Simulation summary

With r²SCAN+rVV10//rev-vdW-DF2, we obtain for the loss of one N atom from adsorbed N2O to the Mo(110) surface, leaving NO* and N*, at a N(CH3)2 precoverage of 4.5 per nm² (1.12 nm² of surface per periodic cell) (remark: the same calculation in rev-vdW-DF2 missed its lab check on clean surfaces' barriers; the layer rearranges into a higher form than its reference, and a lower one may exist; any barrier to entering the layer is left out; no saddle, as the path falls straight to the products) an energy of the proposed path's top relative to the gas-phase reactant of -2.17 eV.
Calculations on the reaction Ru(dmbd)(CO)3* → Ru(dmbd)(CO)2* + CO* on Ru(10-15) precovered with 5.9 CO per nm² (1.69 nm² cell, dmbd: 2,3-dimethylbutadiene) with rev-vdW-DF2 (remark: this method missed its lab check on clean surfaces' barriers; any barrier to entering the layer is left out; no saddle, and the path may rise further) yield an energy of the proposed path's top relative to the gas-phase reactant of -4.06 eV.